{"formula": "Cu₂BeGeSe₄", "sg": "I-42m, No. 121", "xc": "r2SCAN", "per-atom electron population of the occupied Cu(3d) states": 9.8, "copper 3d band centre (filled states only, Fermi level at zero) [eV]": -2.24, "per-atom electron population of the occupied Ge(4s) states": 1.4, "germanium 4s band centre (filled states only, Fermi level at zero) [eV]": -10.16, "per-atom electron population of the occupied Ge(4p) states": 2.2, "per-atom electron population of the occupied Se(4p) states": 4.6}
{"formula": "FrZnCmSe₃", "sg": "Cmcm, No. 63", "xc": "r2SCAN+rVV10", "electron m* (∥ a) [m0]": 0.31, "effective mass of electrons along the crystallographic c axis [m0]": 0.47, "electron mass parallel to the b-axis [m0]": 0.78}
{"formula": "Ti3Te", "sg": "Pm-3n", "xc": "r2SCAN", "d ln M/d ln V": 1.89, "modulus of hydrostatic compression [GPa]": 121}
{"formula": "CuInTeO₆", "sg": "P4₂nm, No. 102", "xc": "r2SCAN", "CBM effective mass [m0]": 5.00}
{"formula": "Tl₂HfCl₂F₄", "sg": "C2/m, No. 12", "xc": "r2SCAN+rVV10", "average Bader charge of Tl [e]": 0.85, "average Bader charge of Hf [e]": 2.78, "average Bader charge of Cl [e]": -0.69, "average Bader charge of F [e]": -0.77}
{"formula": "Fr3Cu3Ta2S8", "sg": "C2", "xc": "r2SCAN+rVV10", "theoretical minimum direct energy gap [eV]": 2.56, "theoretical fundamental gap including spin–orbit effects [eV]": 2.28, "theoretical min. direct gap (incl. SOC) [eV]": 2.52}
{"formula": "Nd₂Co₁₂P₇", "sg": "P-6, No. 174", "xc": "r2SCAN", "bulk modulus [GPa]": 191}
{"formula": "CsReO₂Cl₄", "sg": "P2₁/c, No. 14", "xc": "r2SCAN with spin–orbit coupling", "r²SCAN energy gap with spin-orbit interaction [eV]": 1.68}
{"formula": "AgZnGa₂", "sg": "P4/mmm, No. 123", "xc": "r2SCAN", "maximum ρλ over the transport axes [×10⁻¹⁶ Ω m²]": 8.40}
{"formula": "Li2ZrAs2", "sg": "P-3m1", "xc": "r2SCAN", "mean atoms-in-molecules (AIM) basin volume for Li [Å³]": 3.6, "mean atoms-in-molecules (AIM) basin volume for Zr [Å³]": 14.5, "mean atoms-in-molecules (AIM) basin volume for As [Å³]": 35.8}
{"formula": "Ta₆Mo₅Pd", "sg": "Immm, No. 71", "xc": "r2SCAN", "ħω_p (intraband, unscreened) [eV]": 4.44, "smallest principal Drude plasma energy ħω_p [eV]": 4.19, "first (lowest) plasmon energy [eV]": 14.90, "plasmonic quality factor −ε1/ε2 at 633 nm": 0.10, "solar absorptivity of the opaque material [%]": 36, "fraction of daylight transmitted by a 10-nm-thick film [%]": 16}
{"formula": "ZnGa₂TeSe₃", "sg": "P1, No. 1", "xc": "r2SCAN+rVV10", "ΔE(VB1–VB2) [eV]": 0.15}
{"formula": "GeO₂", "sg": "Fddd, No. 70", "xc": "r2SCAN", "CBM effective mass [m0]": 0.42}
{"formula": "Ba3NpF10", "sg": "Cmcm", "xc": "r2SCAN+U", "mean atoms-in-molecules (AIM) basin volume for Ba [Å³]": 23.8, "mean atoms-in-molecules (AIM) basin volume for Np [Å³]": 15.1, "mean atoms-in-molecules (AIM) basin volume for F [Å³]": 14.7}
{"formula": "ScHfGaGe₃", "sg": "Amm2, No. 38", "xc": "r2SCAN", "average interband dielectric loss factor ε″ over the 800–2500 nm band": 36}
{"formula": "PtCu5", "sg": "C2/m", "xc": "r2SCAN", "CIELAB lightness": 83, "CIELAB a*": 1, "colour coordinate b*": 5, "C* value in CIELAB color space": 5}
{"formula": "Ac₂CuCoO₆", "sg": "C2/m, No. 12", "xc": "r2SCAN+U", "hole mass along the a-axis [m0]": 0.30, "effective hole mass parallel to b [m0]": 0.82, "mh* (⊥ ab plane) [m0]": 0.84}
{"formula": "SrTeO₃", "sg": "C2, No. 5", "xc": "r2SCAN", "ΔE(VB1–VB2) [eV]": 0.01}
{"formula": "CsRbGeOSeS", "sg": "C2/m, No. 12", "xc": "r2SCAN+rVV10", "CBM effective mass [m0]": 0.43}
{"formula": "MgMn₂S₄", "sg": "I4₁/amd, No. 141", "xc": "r2SCAN", "shortest Mn–S distance [Å]": 2.36, "shortest Mg–S distance [Å]": 2.43}
{"formula": "SrLaAgSe₃", "sg": "P2₁/m, No. 11", "xc": "r2SCAN+rVV10 shifted to the HSE06 gap", "theoretical E_onset − Eg [eV]": 0.10, "absorption threshold for vertical transitions at α = 10 μm⁻¹ [eV]": 3.21, "direct optical absorption coefficient α at λ = 589 nm [per μm]": 1.4, "photovoltaic efficiency limit of a 0.5 μm film from direct optical transitions [%]": 17.6}
{"formula": "BaBe(PO₄)F", "sg": "Cc, No. 9", "xc": "r2SCAN", "average Bader charge of Ba [e]": 1.73, "average Bader charge of Be [e]": 1.77, "average Bader charge of P [e]": 3.88, "average Bader charge of O [e]": -1.62, "average Bader charge of F [e]": -0.90}
{"formula": "V₅CrFe₂", "sg": "I4/mmm, No. 139", "xc": "r2SCAN", "average spin moment ms per Cr site including the moments it induces [μB]": 1.67, "average spin moment ms per Fe site including the moments it induces [μB]": 1.94}
{"formula": "YTi₂Ge₂", "sg": "I4/mmm, No. 139", "xc": "r2SCAN", "closest Ge–Ge contact distance [Å]": 2.50, "shortest Ti–Ge distance [Å]": 2.63, "shortest Y–Ge distance [Å]": 3.13}